Task: estimate the r2SCAN+rVV10 result for monoclinic lithium copper fluoride LiCuF4 in P21/c, #14.
Answer: energy of formation -2.2 eV/atom

Q: What does hybrid DFT (HSE06) give for Pr2CuGaO6 in P21/c?
A: The density is 7.32 g/cm³.

Task: estimate the hybrid DFT (HSE06) result for orthorhombic SiClF3 in Cmc21, #36.
Answer: calculated band gap 8.0 eV

Q: What does hybrid DFT (HSE06) give for monoclinic NaBe(CO3)(OH) in P21, #4?
A: The calculated least direct gap is 7.53 eV.

Q: What does DFT (r2SCAN) give for half-Heusler YPdSb?
A: The calculated least direct gap is 1.12 eV.

Q: What does PBE against the same mixture give for rhombohedral sodium lutetium sulfide NaLuS2 in R-3m, #166 (compare: mixture)?
A: The energy in PBE above the mixture of its competing phases is -154 meV per atom.

Q: What does DFT (r2SCAN) give for Ag2ZrF8 in C2/m?
A: The density is 3.97 g/cm³ and the cohesive energy is 4.17 eV/atom.

Q: What does DFT (r2SCAN) give for tetragonal tantalum tungsten nitride Ta2WN2 in I4/mmm, #139?
A: The density is 16.21 g/cm³, the cohesive energy is 7.64 eV/atom and the states at Fermi level is 0.299 per eV per atom.

Task: estimate the DFT (r2SCAN) result for Rb34Sr7S24 in P1.
Answer: energy of formation -1.4 eV/atom

Q: What does DFT (PBE) give for MnFeCoRh in F-43m?
A: The net moment is 2.2 μB/atom.

Task: estimate the r2SCAN+rVV10 result for trigonal cadmium manganese bromide Cd2MnBr6 in P-31m, #162.
Answer: calculated least direct gap 2.88 eV

Q: What does hybrid DFT (HSE06) give for rhombohedral lutetium scandium oxide Lu3ScO6 in R-3, #148?
A: The energy of formation is -3.7 eV/atom.

Task: estimate the DFT (PBE) result for Hg in P63/mmc.
Answer: calculated least direct gap 1.25 eV

Task: estimate the r2SCAN+rVV10 result for cubic cesium sodium vanadium bromide Cs2NaVBr6 in Fm-3m, #225.
Answer: energy of formation -1.7 eV/atom

Task: estimate the r2SCAN+rVV10 result for rhombohedral copper beryllium sulfide CuBe3S4 in R3m, #160.
Answer: energy of formation -1.0 eV/atom

Task: estimate the DFT (r2SCAN) result for monoclinic lutetium copper sulfide LuCu5S4 in C2/c, #15.
Answer: energy above competing phases 35 meV/atom

Task: estimate the hybrid DFT (HSE06) result for cubic silver chloride Ag3Cl2 in F-43m, #216.
Answer: net moment 0.0 μB/atom

Q: What does r2SCAN+U give for orthorhombic strontium iron chromium oxide Sr5FeCr2O8 in Pmmm, #47?
A: The calculated band gap is 1.3 eV.

Q: What does r2SCAN+U give for KAgNi2F6 in Pmn21?
A: The net moment is 0.0 μB/atom.

Q: What does r2SCAN+rVV10 give for monoclinic rubidium copper indium iodide Rb2CuInI6 in P21/c, #14?
A: The volume is 37 Å³/atom.

Task: estimate the DFT (r2SCAN) result for hexagonal Hf-Be compound HfBe2 in P6/mmm, #191.
Answer: net moment 0.0 μB/atom

Q: What does DFT (r2SCAN) give for monoclinic uranium tungsten oxide UWO6 in C2/c, #15?
A: The energy of formation is -2.8 eV/atom.

Q: What does hybrid DFT (HSE06) give for rhombohedral cesium silver phosphide Cs3Ag3P2 in R-3m, #166?
A: The calculated least direct gap is 2.14 eV.

Q: What does DFT (PBE) give for orthorhombic scandium nickel silicide ScNiSi in Pnma, #62?
A: The net moment is 0.0 μB/atom.

Q: What does DFT (r2SCAN) give for NbRh2Zn in Fm-3m?
A: The volume is 15 Å³/atom.

Q: What does DFT (r2SCAN) give for cubic sodium iron oxide NaFeO2 in Fd-3m, #227?
A: The calculated band gap is 1.4 eV.

Q: What does DFT (PBEsol) give for LuFeSi in Pnma?
A: The energy of formation is -0.7 eV/atom.

Q: What does r2SCAN+U give for monoclinic cesium vanadium fluoride CsV2F7 in P2/c, #13?
A: The energy of formation is -3.2 eV/atom.

Task: estimate the r2SCAN+U+rVV10 result for Li2MnBr4 in Cmmm.
Answer: volume 23 Å³/atom

Task: estimate the DFT (r2SCAN) result for LaWRu4Ge3 in P4/mmm.
Answer: volume 17 Å³/atom

Task: estimate the r2SCAN+rVV10 result for rhombohedral rubidium tin iodide Rb4Sn3I12 in R-3, #148.
Answer: energy of formation -1.0 eV/atom

Q: What does DFT (r2SCAN) give for cubic LaCoO3 in Pm-3m?
A: The density is 7.50 g/cm³ and the cohesive energy is 5.95 eV/atom.
Experimentally, LaCoO3 (R-3c) has a density of 7280 kg/m³ (298 K, theoretical density from lattice constants).